Calculated properties

Q: What does a learned potential give for amorphous Si43La35Ta22 oxide?
A: The density is 5.061 g/cm³, the number density is 68.05 atoms/nm³ and the mean coordination of the cations is 5.544.

Q: What does r2SCAN with HSE06's shift give for amorphous Sb40Se32S28 (remark: a learned potential made the glass; this method failed a lab check: Tauc gap, between like materials)?
A: The calculated optical band gap (Tauc) is 1.61 eV.

Task: estimate the r2SCAN result for amorphous Si74Mg26 oxynitride with 32% N (remark: a learned potential made the glass).
Answer: calculated band gap including tail states 3.37 eV

Task: estimate the r2SCAN with HSE06's shift result for yttrium hafnium aluminum oxynitride glass (Hf/(Y+Hf+Al) = 0.37, Al/(Y+Hf+Al) = 0.16, N/(N+O) = 0.35) (remark: a learned potential made the glass).
Answer: calculated optical band gap (Tauc) 3.72 eV and n at 633 nm 2.214

Task: estimate the r2SCAN result for In0.71Zn0.15Mg0.14O1.35 glass (remark: a learned potential made the glass).
Answer: static relative permittivity 15.4

Q: What does r2SCAN with HSE06's shift give for Sc0.46Al0.33La0.21O1.5 glass (remark: a learned potential made the glass)?
A: The calculated optical band gap (Tauc) is 5.60 eV and the n at 633 nm is 1.972.

Q: What does r2SCAN+rVV10 give for amorphous Hf91Sc9 oxide (remark: a learned potential made the glass)?
A: The density is 9.039 g/cm³, the Young's modulus (Y) is 144 GPa, the average cation coordination is 6.40, the avg. bond length is 2.103 Å and the energy of formation is -3.74 eV/atom.

Q: What does r2SCAN+rVV10 give for amorphous Sn66Zn34 oxide (remark: a learned potential made the glass)?
A: The density is 6.337 g/cm³, the Young's modulus (Y) is 128 GPa, the average cation coordination is 5.41, the avg. bond length is 2.050 Å and the energy of formation is -1.71 eV/atom.

Q: What does r2SCAN+rVV10 give for amorphous Si56B44 oxynitride with 39% N (remark: a learned potential made the glass)?
A: The density is 2.237 g/cm³, the Young's modulus (Y) is 87.3 GPa, the average cation coordination is 3.51, the avg. bond length is 1.577 Å and the energy of formation is -1.99 eV/atom.

Task: estimate the r2SCAN with HSE06's shift result for Si0.33Te0.06Se0.61 glass (remark: a learned potential made the glass).
Answer: n at 1550 nm 2.143

Q: What does r2SCAN with HSE06's shift give for amorphous Ta43Hf32Al25 oxide (remark: a learned potential made the glass)?
A: The calculated optical band gap (Tauc) is 4.95 eV and the n at 633 nm is 2.006.

Task: estimate the r2SCAN+rVV10 result for hafnium barium oxynitride glass (Ba/(Hf+Ba) = 0.39, N/(N+O) = 0.44) (remark: a learned potential made the glass).
Answer: density 7.594 g/cm³, Young's modulus (Y) 75.9 GPa, average cation coordination 5.60, avg. bond length 2.391 Å and energy of formation -2.60 eV/atom

Q: What does r2SCAN+rVV10 give for W0.21Te0.79O2.21 glass (remark: a learned potential made the glass)?
A: The density is 5.869 g/cm³, the Young's modulus (Y) is 44.1 GPa, the average cation coordination is 4.36, the avg. bond length is 1.943 Å and the energy of formation is -1.39 eV/atom.

Task: estimate the r2SCAN with HSE06's shift result for Ta0.75Ba0.25O2.12 glass (remark: a learned potential made the glass).
Answer: calculated optical band gap (Tauc) 4.94 eV and n at 633 nm 1.979

Task: estimate the r2SCAN with HSE06's shift result for amorphous Sb22Ge14Te64 (remark: a learned potential made the glass).
Answer: n at 1550 nm 4.895

Task: estimate the r2SCAN with HSE06's shift result for Al0.91Si0.09O1.54 glass (remark: a learned potential made the glass).
Answer: calculated optical band gap (Tauc) 5.64 eV and n at 633 nm 1.679

Task: estimate the r2SCAN with HSE06's shift result for aluminum hafnium silicon oxynitride glass (Hf/(Al+Hf+Si) = 0.24, Si/(Al+Hf+Si) = 0.21, N/(N+O) = 0.28) (remark: a learned potential made the glass).
Answer: calculated optical band gap (Tauc) 4.46 eV and n at 633 nm 1.894

Q: What does r2SCAN+rVV10 give for Al0.61Si0.39O1.7 glass (remark: a learned potential made the glass)?
A: The density is 2.747 g/cm³, the Young's modulus (Y) is 109 GPa, the average cation coordination is 4.27, the avg. bond length is 1.737 Å and the energy of formation is -3.07 eV/atom.

Task: estimate the r2SCAN+rVV10 result for Hf0.43Y0.37La0.15Al0.05O1.71 glass (remark: a learned potential made the glass).
Answer: density 7.104 g/cm³, Young's modulus (Y) 121 GPa, average cation coordination 6.29, avg. bond length 2.235 Å and energy of formation -3.77 eV/atom

Q: What does r2SCAN give for hafnium zirconium aluminum yttrium oxynitride glass (Zr/(Hf+Zr+Al+Y) = 0.16, Al/(Hf+Zr+Al+Y) = 0.11, Y/(Hf+Zr+Al+Y) = 0.1, N/(N+O) = 0.47) (remark: a learned potential made the glass)?
A: The static relative permittivity is 22.9.

Q: What does r2SCAN+rVV10 give for amorphous Hf75Al13Ta12 oxide (remark: a learned potential made the glass)?
A: The density is 8.792 g/cm³, the Young's modulus (Y) is 148 GPa, the average cation coordination is 6.21, the avg. bond length is 2.066 Å and the energy of formation is -3.58 eV/atom.

Task: estimate the r2SCAN+rVV10 result for Nb0.36Ta0.34Zr0.3O2.35 glass (remark: a learned potential made the glass).
Answer: density 5.918 g/cm³, Young's modulus (Y) 105 GPa, average cation coordination 5.96, avg. bond length 2.027 Å and energy of formation -3.13 eV/atom

Task: estimate the r2SCAN+rVV10 result for La0.75Hf0.25O1.63 glass (remark: a learned potential made the glass).
Answer: density 7.004 g/cm³, Young's modulus (Y) 96.5 GPa, average cation coordination 6.53, avg. bond length 2.383 Å and energy of formation -3.73 eV/atom

Task: estimate the HSE06 result for silicon aluminum titanium oxynitride glass (Al/(Si+Al+Ti) = 0.3, Ti/(Si+Al+Ti) = 0.06, N/(N+O) = 0.07) (remark: a learned potential made the glass).
Answer: calculated band gap including tail states 3.79 eV

Task: estimate the r2SCAN+rVV10 result for silicon calcium magnesium boron oxynitride glass (Ca/(Si+Ca+Mg+B) = 0.15, Mg/(Si+Ca+Mg+B) = 0.13, B/(Si+Ca+Mg+B) = 0.11, N/(N+O) = 0.45) (remark: a learned potential made the glass).
Answer: avg. bond length 1.876 Å and energy of formation -2.10 eV/atom

Q: What does r2SCAN+rVV10 give for Sn0.37In0.32Zn0.31Ox glass (remark: a learned potential made the glass)?
A: The density is 6.501 g/cm³, the Young's modulus (Y) is 113 GPa, the average cation coordination is 5.39, the avg. bond length is 2.085 Å and the energy of formation is -1.72 eV/atom.

Task: estimate the r2SCAN+rVV10 result for Hf0.39Al0.31La0.3O1.69 glass (remark: a learned potential made the glass).
Answer: density 6.714 g/cm³, Young's modulus (Y) 110 GPa, average cation coordination 5.87, avg. bond length 2.172 Å and energy of formation -3.61 eV/atom

Q: What does r2SCAN give for silicon lanthanum oxynitride glass (La/(Si+La) = 0.15, N/(N+O) = 0.6) (remark: a learned potential made the glass)?
A: The static relative permittivity is 10.4.

Task: estimate the r2SCAN+rVV10 result for Hf0.89La0.11O1.94 glass (remark: a learned potential made the glass).
Answer: density 9.103 g/cm³, Young's modulus (Y) 145 GPa, average cation coordination 6.57, avg. bond length 2.158 Å and energy of formation -3.74 eV/atom

Task: estimate the r2SCAN+rVV10 result for In0.53Al0.3Ga0.11Si0.06O1.53 glass (remark: a learned potential made the glass).
Answer: density 5.486 g/cm³, Young's modulus (Y) 112 GPa, average cation coordination 5.09, avg. bond length 2.004 Å and energy of formation -2.31 eV/atom

Task: estimate the r2SCAN result for amorphous Co57B32P11 (remark: a learned potential made the glass).
Answer: density 7.416 g/cm³, average coordination number Z 11.1, avg. bond length 2.307 Å and energy of formation -0.104 eV/atom

Q: What does r2SCAN with HSE06's shift give for Ge0.45Si0.16Se0.39 glass (remark: a learned potential made the glass)?
A: The n at 1550 nm is 3.617.